Simulation summary

formula  functional  energy relative to the P63/m phase [meV per atom]
spinel silicon nitride  SevenNet-l3i5+D3(BJ) (machine-learned potential)  81.79